Q: What does r²SCAN on r²SCAN+rVV10 geometries give for a Ga atom (bonded to 3 Cl, and to O of the surface) of intact adsorbed GaCl3 on alpha-quartz SiO2(0001) bearing 9.7 geminal silanol groups per square nanometer (surface coverage 0.70 nm⁻²)?
A: The Ga Bader charge (ground state) is 1.66 e, the final-state Bader charge of Ga, including the core-hole charge is 1.98 e and the Bader electron gain ΔN of the adsorbate in response to core ionization (overestimates the transferred charge) is 0.13.

Task: estimate the r²SCAN+rVV10 result for HfO2:Ag (6.25 cat%) in the monoclinic P21/c phase with compensating V_O on 4.69% of sites (fully relaxed, single Hf30Ag2O61 SQS).
Answer: lattice angle β 99.2 deg and cell volume normalised by the number of cation sites 34.41 Å³

Q: What does rev-vdW-DF2 give for RuO4 adsorbed at the bare TiN(111) surface terminated by Ti atoms (coverage 1.08 per nm², reacted: split into Ru (on Ti) and 4 × O (on Ti), 4 Ru-O bonds opened) (remark: the same calculation in r2SCAN+rVV10 missed its lab check; other products may be lower)?
A: The reactive adsorption energy from the gas (negative if exothermic) is -18.76 eV.

Task: estimate the DD-RSH-CAM result for Ba on Al's site in ScAl7N8 (Cm) (an ordered alloy, on the 2a site with 4 N neighbours at a mean 1.91 Å) (remark: a lower state may be missing; this method missed its lab check).
Answer: ε(0/1-) − Ev 2.05 eV and Ec − ε(0/1-) 3.95 eV

Task: estimate the ωB97X-D3(BJ) result for the product complex of the gas-phase reaction Hf(CH3O)(MeCp)2(CH3) + SiH(NH2)3 → HfH(CH3O)(MeCp)(CH3) + Si(NH2)3(cyclo[C(CH3)CHCHCHCH]) (singlet; second reactant: a molecular model of a hydride on nitride; surface modeled: silicon nitride).
Answer: ΔS(298 K, 1 bar) relative to separated reactants -199.6 J/(mol K), Hf–N bond length for the shorter additional bond between the two reactants 2.43 Å, bond order (Mayer) of the shorter extra hafnium–nitrogen bond joining the two reactants 0.34, r(Hf-N) for the longer additional inter-reactant bond 2.47 Å, bond order (Mayer) of the longer extra hafnium–nitrogen bond joining the two reactants 0.33 and hafnium–silicon interatomic distance for the additional bond joining the reactants 3.11 Å

Q: What does RPBE//rev-vdW-DF2 give for CH2C(a) → CHC(a) + H(a) on Al-terminated Al3Ti(110) predosed to a coverage of 10.7 C atoms/nm² (in-plane cell area 1.4 nm²) (remark: the surface itself rearranges; the layer rearranges into a higher form than its reference, and a lower one may exist; the layer rearranges into a lower form than its reference; the layer has a lower arrangement that the search missed; counts from the reactant's rearranged layer; may include a further rebuilding of the surface)?
A: The reverse activation energy relative to the separately adsorbed products is 1.06 eV.

Q: What does RPBE//rev-vdW-DF2 give for the reaction Rh(C2H4)2(acac)* → Rh(C2H4)2* + acac* on Rh(211) precovered with 7.9 NH per nm² (1.78 nm² cell, acac: acetylacetonate) (remark: it binds differently on the clean surface)?
A: The ΔEa,app (covered − clean), with gas-phase reference states is 2.37 eV.

Task: estimate the LC-ωPBE-D3(BJ)/SMD//B3LYP-D4 result for the aqueous-phase attack of the OH⁻ ion that cleaves the Si–N bond of SiF3-NHSi(NH2)3 (a cluster representing silicon nitride) (associative attack at 1 molar etchant, with 3 more water molecules included explicitly) (remark: this method missed its lab check; the change with temperature is unreliable; ωB97M-V's Si-N barriers are far below those from measured etch rates).
Answer: lg(k/s⁻¹) per bond from Eyring theory at 80 °C and c(etchant) = 1 mol/L 4.1

Q: What does r2SCAN give for an interstitial boron atom (B(i)) in TaN (P-62m) (lowest-energy site, kick-out configuration with B on the N site, B coordinated by 1 N, host N displaced from lattice sites)?
A: The shortest boron-nitrogen distance is 1.59 Å and the distance from B to the nearest ideal N lattice site (vacant) is 0.35 Å.

Q: What does HISS give for substitutional B at the Si site near the interface between SiO2 and the polar faces of 4H-SiC (1.5 Å into the amorphous SiO2 from interface 2, the C face, (000-1), of 4H-SiC against SiO2, at a site bonded to 1 C + 3 O, Fermi level at the VBM of 4H-SiC, against α-rhombohedral B and Si) (remark: one site in one model; not checked against measurements)?
A: The defect formation energy in charge state +1 is 1.94 eV, the defect formation energy in charge state 0 is 2.38 eV and the defect formation energy in charge state -1 is 3.92 eV.

Task: estimate the r2SCAN result for an O atom (bonded to 3 In and 1 Ga; 3.86 Å from the defect) at an O vacancy (charge +2; the missing O was bonded to 2 In and 1 Ga; nearest metals Ga at 2.1 Å, In at 2.5 Å, In at 2.7 Å, In at 3.1 Å and In at 3.2 Å) in amorphous In-Ga oxide (In:Ga = 3:1) (remark: not checked against measurements; a learned potential made the glass; without the cell's charged background, about 0.2 eV higher per unit of positive charge; with the core hole its sign may differ).
Answer: initial-state O 1s core-level binding energy shift relative to the O average in the defect-free film 0.63 eV and ΔEB(O 1s, initial state) with respect to the same site in the defect-free cell 0.17 eV

Task: estimate the CCSD(T)//ωB97X-D3(BJ) result for the gas-phase dissociative electron attachment e⁻ + FeBr(CO)3 → FeBr(CO)2⁻ + CO (remark: not checked against measurements; some of this molecule's thresholds have a large triples correction; a ground state's spin is unsure).
Answer: minimum energy thermochemically required for the reaction at 0 K -1.24 eV

Task: estimate the r²SCAN-D4/SMD//B3LYP-D4 result for the aqueous cleavage of the Si-Si bond of Si(SiH3)F2-SiH3 (a cluster model of silicon) by OH⁻ (2 further explicit waters, etchant at 1 mol/L, associative path) (remark: this method missed its lab check).
Answer: effective activation Gibbs energy at 25 °C (maximum rise above the lowest preceding minimum, reactants included) 40.6 kJ/mol and lg(k/s⁻¹) per bond from Eyring theory at 25 °C and c(etchant) = 1 mol/L 5.7

Q: What does PBEsol give for Mg segregated to the coincidence interface between Cu(111) and N-terminated wurtzite AlN(000-1) (0.72 nm² of interface per solute atom, surface cell ratio 13:9, relative rotation 13.9°, residual AlN strain -2.2% / -2.2%) (remark: the same calculation in r2SCAN missed its lab check; an idealized interface, with no sites tried inside the AlN; the cell's two interfaces act on each other across the thin layer; the fracture surfaces are metastable; the conductor would break within itself first; includes a transfer of charge that parted faces wouldn't have)?
A: The ΔW_sep per solute atom (Rice-Wang), solute on the AlN fracture surface, negative for embrittlement is -2.57 eV.

Task: estimate the binary-encounter-Bethe (BEB) theory on G0W0 levels//ωB97X-D3(BJ) result for gaseous nHexNH2 (name: hexylamine) (remark: not checked against measurements).
Answer: Maxwellian electron-impact ionization rate coefficient at Te = 2 eV 3.6e-16 m³/s, Maxwellian electron-impact ionization rate coefficient at Te = 3 eV 3.4e-15 m³/s, Maxwellian electron-impact ionization rate coefficient at Te = 5 eV 2.4e-14 m³/s and Maxwellian electron-impact ionization rate coefficient at Te = 10 eV 1.4e-13 m³/s

Q: What does G0W0@ωB97X-D3(BJ)//ωB97X-D3(BJ) give for gaseous V(OMe) (name: methoxovanadium) (remark: not checked against measurements)?
A: The electron binding energy of occupied level 7, numbered downward from the highest with degenerate levels taken together is 15.0 eV, the electron binding energy of occupied level 8, numbered downward from the highest with degenerate levels taken together is 15.2 eV, the electron binding energy of occupied level 9, numbered downward from the highest with degenerate levels taken together is 21.5 eV and the electron binding energy of occupied level 10, numbered downward from the highest with degenerate levels taken together is 29.6 eV.

Task: estimate the PBEsol result for Pca2_1 HfO2:(Al,Y) with 3.12% Al and 3.12% Y on the cation sublattice and 1.56% charge-compensating V_O on the O sublattice (zero external stress, one Hf30AlYO63 SQS supercell, one domain, index 1 for the long axis and 3 for the polar axis, pointing along P relative to fluorite) (remark: not checked against measurements).
Answer: piezoelectric tensor component e33 -1.37 C/m2, piezoelectric tensor component e31 -1.67 C/m2, piezoelectric tensor component e32 -1.38 C/m2, piezoelectric tensor component e15 -0.22 C/m2 and piezoelectric tensor component e24 0.70 C/m2

Task: estimate the PBEsol result for the band of the symmetric N-H stretch of NH2 bonded to Si (one mode per cell) at the reacting site after the step N-HfCl(NH2)2* + NH3 → N-Hf(NH2)3* + HCl (earlier: HfCl4 binds at N-H and loses Cl as HCl, then NH3 replaces the grafted group's Cl with NH2, releasing HCl (twice)) on β-Si3N4(0001) (NH2: 6.0 nm⁻², NH: 6.0 nm⁻²) (in-plane cell area of 1.5 nm²) (remark: not checked against measurements; the product may have lower forms).
Answer: absolute IR intensity A per cell (E-field perpendicular to the surface) 2.1 km/mol

Q: What does r²SCAN+rVV10 give for NiCp2 adsorbed on bare C54-TiSi2(001) (0.64 intact molecules per nm²) (remark: partly dissociated, with a bond stretched by over 18%; the thin slab distorts; the surface is metastable, as it has a lower form; a bond of the surface opens)?
A: The Bader net charge on the adsorbed molecule or its fragments is -1.68 e and the adsorption-induced work function change is -0.38 eV.

Task: estimate the r²SCAN ΔSCF result for a vacancy–hydrogen defect pair (V(O)–H(i)) in α-BeO (charge -3, atom: Be with 1 H at 1.33 Å, 1 O at 1.80 Å and 4 Be at 1.89 to 2.04 Å, 1.3 Å from the defect) (remark: such values missed their lab check, which had only other elements; functionals differ on Be's initial-state shifts).
Answer: Be 1s initial-state CLS vs. defect-free bulk -4.33 eV and core-hole screening component of the beryllium 1s XPS chemical shift vs. the defect-free crystal -1.41 eV

Q: What does rev-vdW-DF2 give for dissociation of adsorbed Al(CH3)2Cl into Al(CH3)2* and Cl* on the Al/Sc-terminated (111) surface of Al3Sc at a Cp precoverage of 3.0 nm⁻² (in-plane cell area 2.03 nm²) (remark: the saddle has no imaginary mode on a rigid slab; the surface itself rearranges; may include a further rebuilding of the surface)?
A: The breaking Al-Cl bond distance at the TS is 2.92 Å, the net charge on the adsorbate at the saddle point (Bader partitioning) is -0.92 e and the zero-point vibrational energy correction to the forward reaction barrier is -0.02 eV.

Q: What does r2SCAN give for Re in hcp Ru at the symmetric tilt grain boundary with boundary plane (11-21) and rotation axis [1-100] (replacing Ru at the most open boundary site, coverage of one solute atom per 0.84 nm²) (remark: this method missed its lab check)?
A: The segregation energy from substitutional solution in bulk ruthenium (negative when the solute is bound) is -0.03 eV.

Task: estimate the DD-PBE0 on r²SCAN geometries result for an extra W atom in amorphous Ta3N5 (mean over cells' lowest sites) (remark: not checked against measurements; a learned potential made the glass; charge or spin leaves the guest in some cells; an electronic state is unsure; a charge between them is left out, as it didn't stay on the guest).
Answer: ε(6+/4+) − Ev 1.49 eV

Task: estimate the HSE06 on r²SCAN+rVV10 geometries result for monoclinic (P21/c) ZrO2 with Sr on 6.25% of the cation sites and compensating vacancies on 3.12% of the O sites (clamped to the polar phase's (001) plane at 0% biaxial strain, in its own lowest orientation, one quasi-random Zr30Sr2O62 cell) (remark: not checked against measurements).
Answer: HOMO energy relative to the polar Pca2_1 film, anion-aligned -0.06 eV and CBO with respect to the polar Pca21 film, aligned at the anions -0.23 eV

Task: estimate the rev-vdW-DF2 result for CO2 adsorbed on Al/Ru-terminated RuAl(110).
Answer: change in zero-point energy upon adsorption -0.02 eV, net adsorbate charge (Bader partitioning of the electron density) -1.02 e, ΔΦ_ads at an area of 1.01 nm² per adsorbate 0.63 eV and maximum harmonic vibrational wavenumber of the adsorbate 1633 cm^-1

Q: What does r2SCAN give for Zr-substituted wurtzite ZnO (cation-site fraction 4.17%) with compensating cation vacancies (cation-site fraction 4.17%) (0 GPa, one Zn44Zr2O48 quasirandom supercell, spatially uniform +P to −P switching through P6_3/mmc) (remark: not checked against measurements)?
A: The switching barrier Eb is 83.6 meV per formula unit, the energy of the switched state relative to the initial state, with the dopant sites unchanged is 14.3 meV per formula unit and the spontaneous polarization Ps (half the switched charge along c) is 76.7 μC/cm2.

Task: estimate the r2SCAN result for a ruthenium atom occupying a tin lattice site (RuSn) in rutile SnO2 (N↑ − N↓ equivalent to 3 μB at q = +1 and 2 μB at q = 0) (remark: such energies were too low in their lab check).
Answer: Eem for electron capture at q = +1 (vertical, if radiative) 0.33 eV, E_opt (vertical), electron photoionization to the conduction band from charge 0 1.56 eV, vertical PL energy, valence band hole captured by the defect at q = 0 0.22 eV and vertical photoionization energy for hole emission from charge state +1 1.44 eV

Task: estimate the DD-PBE0 on HSE06 geometries result for a magnesium–zinc defect pair (MgAl–ZnAl) in α-Al2O3 (R-3c) (charge 0, spin 1, about C1 symmetry, nucleus: Zn with 6 O at 1.92 to 2.24 Å, part of the defect, 2.24 Å from the atom with the most spin).
Answer: integrated spin magnetization in the atom's Voronoi volume 0.126 electrons

Q: What does transition-state theory on r²SCAN+rVV10 give for the etch step (*NH)2(*O)SiF + HCl(g) → (*NH)(*O)SiClF + *NH2 (HCl breaking the Si-N back bond) on amorphous Si2N2O surface bearing 1.7 NH2 groups, 3.4 OH groups and 3.4 NH groups per square nanometer (cleaving the 1.71 Å bond of the Si initially bound to F, O, N and N at 1.59, 1.64, 1.69 and 1.71 Å, respectively, 1.18 nm² slab cell) (remark: this method missed its lab check on barriers; a higher saddle may lie on the way; its edge-sharing tetrahedra may be unusually reactive; one patch of a glass that a learned potential made; one site of one small amorphous model; the saddle covers only a later part of the step; the surface is metastable, as it has a lower form)?
A: The log10 of the forward rate per vacant site (s⁻¹) from the gas at a reactant partial pressure of 1 Torr and 250 °C is -0.8 and the log10 of the forward rate per vacant site (s⁻¹) from the gas at a reactant partial pressure of 1 Torr and 600 °C is 0.3.

Task: estimate the DD-PBE0 on HSE06 geometries result for a niobium–hydrogen defect pair (Nb(Hf)–H(i)) in monoclinic HfO2 (P21/c) (charge +1, spin 1/2, about C1 symmetry, nucleus: Nb with 7 O at 2.05 to 2.20 Å and 1 H at 2.33 Å, part of the defect and with the most spin).
Answer: integrated spin magnetization in the atom's Voronoi volume 0.760 electrons

Task: estimate the PBEsol ΔSCF on HSE06 geometries result for a Si atom (bonded to 3 O at 1.58 to 1.60 Å and 1 F at 1.68 Å; bonded to the added F; 2.0 Å into the amorphous SiO2 from the interface at the Ga face (0001) of GaN) at an O vacancy with added F (charge 0; spin moment 1 μB; 1.0 Å into the amorphous SiO2 from the interface at the Ga face (0001) of GaN) in a stack of SiO2 on the polar planes of GaN (remark: atoms' shifts narrowly missed their lab check; one small model of the interface; the frozen core made Si's shifts 12% too large in test molecules).
Answer: initial-state Si 2p CLS vs. the mean line of the defect-free a-SiO2 interior 0.44 eV and final-state contribution to the Si 2p core-level shift relative to the mean line inside defect-free amorphous SiO2 -0.28 eV

Q: What does binary-encounter-Bethe (BEB) theory on G0W0 levels//ωB97X-D3(BJ) give for gaseous GeCl3(acac) (name: (acetylacetonato)trichlorogermane) (remark: not checked against measurements)?
A: The position of the maximum in the electron ionisation cross-section is 74 eV.